According to r2SCAN+rVV10, Rb2AgVSe4 (Fddd) has a calculated density of 4.43 g cm⁻³, an energy relative to the most stable decomposition products of 25 meV atom⁻¹ and a cohesive energy per atom of 3.56 eV per atom.
According to r²SCAN, the potassium copper iron selenide KCuFeSe2 (P21/c) has a calculated density of 4.80 g cm⁻³, an energy relative to the most stable decomposition products of 30 meV atom⁻¹ and a cohesive energy per atom of 3.61 eV per atom.
At the GGA-PBE level, the lanthanum lutetium gallium oxide La2LuGaO6 (P21/c) shows a calculated density of 7.56 g cm⁻³, an energy relative to the most stable decomposition products of 66 meV atom⁻¹ and a cohesive energy per atom of 6.43 eV per atom.
According to GGA-PBE, CrOF2 (P3112) has a calculated density of 3.91 g cm⁻³, an energy relative to the most stable decomposition products of 89 meV atom⁻¹ and a cohesive energy per atom of 4.62 eV per atom.
At the r2SCAN+U+rVV10 level, the lithium thallium iron chloride LiTl2FeCl6 (P4/mbm) shows a calculated density of 4.84 g cm⁻³.
According to r²SCAN, ThMgGa (I4/mmm) has a calculated density of 7.39 g cm⁻³ and a cohesive energy per atom of 3.91 eV per atom.
At the r²SCAN level, the calcium manganese cobalt germanide Ca2MnCo2Ge5 (Ibam) shows a calculated density of 6.02 g cm⁻³, an energy relative to the most stable decomposition products of 72 meV atom⁻¹, a cohesive energy per atom of 4.00 eV per atom and a density of states at the Fermi level of 0.47 per eV per atom.
According to r²SCAN, TaNi2Be (Fm-3m) has a calculated density of 10.73 g cm⁻³, an energy relative to the most stable decomposition products of 150 meV atom⁻¹, a cohesive energy per atom of 5.49 eV per atom and a density of states at the Fermi level of 0.82 per eV per atom.
According to r²SCAN, intermetallic SrCaZnIn7 (P4mm) has a calculated density of 6.14 g cm⁻³, a cohesive energy per atom of 2.58 eV per atom and a density of states at the Fermi level of 0.25 per eV per atom.
According to r²SCAN, the lutetium cobalt boride LuCo4B4 (P42212) has a calculated density of 8.49 g cm⁻³, an energy relative to the most stable decomposition products of 10 meV atom⁻¹, a cohesive energy per atom of 5.76 eV per atom and a density of states at the Fermi level of 0.20 per eV per atom.
According to r²SCAN, Dy3Mg6Ge5 (R-3m) has a calculated density of 5.39 g cm⁻³, an energy relative to the most stable decomposition products of 50 meV atom⁻¹ and a density of states at the Fermi level of 0.23 per eV per atom.
According to r2SCAN+rVV10, the cesium thorium telluride CsTh2Te6 (Amm2) has a calculated density of 6.59 g cm⁻³, an energy relative to the most stable decomposition products of -55 meV atom⁻¹, a cohesive energy per atom of 4.49 eV per atom and a density of states at the Fermi level of 0.09 per eV per atom.
According to r²SCAN, the rubidium neptunium fluoride Rb2NpF6 (Cmcm) has a calculated density of 5.52 g cm⁻³, an energy relative to the most stable decomposition products of -36 meV atom⁻¹ and a cohesive energy per atom of 4.87 eV per atom.
At the r2SCAN+rVV10 level, the rubidium sodium copper chloride Rb2NaCuCl6 (Fm-3m) shows a calculated density of 3.10 g cm⁻³, an energy relative to the most stable decomposition products of 24 meV atom⁻¹ and a cohesive energy per atom of 3.10 eV per atom.
At the r²SCAN level, the tungsten beryllium carbide WBe2C2 (P63/mmc) shows a calculated density of 9.26 g cm⁻³, an energy relative to the most stable decomposition products of 11 meV atom⁻¹, a cohesive energy per atom of 6.39 eV per atom and a density of states at the Fermi level of 0.06 per eV per atom.
According to r²SCAN, the rubidium silver arsenide RbAg4As2 (R-3m) has a calculated density of 6.79 g cm⁻³, an energy relative to the most stable decomposition products of 73 meV atom⁻¹, a cohesive energy per atom of 2.71 eV per atom and a density of states at the Fermi level of 0.26 per eV per atom.
According to r2SCAN+rVV10, Tl2Ti(BO3)2 (R-3) (no spin) has a calculated density of 6.20 g cm⁻³ and a cohesive energy per atom of 5.93 eV per atom.
At the r2SCAN+D4 level, tetragonal WO3 (P4/ncc) shows a calculated density of 7.19 g cm⁻³ and an energy relative to the most stable decomposition products of 7 meV atom⁻¹. Experimentally, WO3 (monoclinic, P21/c) has a density of 7.2 g/cm³.
At the GGA-PBE level, the lanthanum iron rhodium oxide La2FeRhO6 (P21/c) shows a calculated density of 7.06 g cm⁻³, an energy relative to the most stable decomposition products of -8 meV atom⁻¹ and a cohesive energy per atom of 6.05 eV per atom.
At the r2SCAN+U level, the rubidium manganese fluoride Rb5Mn6F17 (Immm) shows a calculated density of 3.97 g cm⁻³ and an energy relative to the most stable decomposition products of 47 meV atom⁻¹.
At the r2SCAN+U level, the chromium molybdenum oxide CrMoO4 (Cmmm) shows a calculated density of 5.54 g cm⁻³ and an energy relative to the most stable decomposition products of -22 meV atom⁻¹.
According to r²SCAN, KIO4 (P2/c) has a calculated density of 3.95 g cm⁻³, an energy relative to the most stable decomposition products of 122 meV atom⁻¹ and a cohesive energy per atom of 2.96 eV per atom. When KIO4 (tetragonal, I41/a) is measured, the density is 3.62 g/cm³ (298 K).
At the r²SCAN level, the barium mercury phosphide BaHg2P2 (I41/amd) shows a calculated density of 6.51 g cm⁻³, an energy relative to the most stable decomposition products of 28 meV atom⁻¹ and a cohesive energy per atom of 2.52 eV per atom.
According to r²SCAN, CuSeCN (P63mc) has a calculated density of 3.58 g cm⁻³, an energy relative to the most stable decomposition products of 355 meV atom⁻¹ and a cohesive energy per atom of 4.45 eV per atom.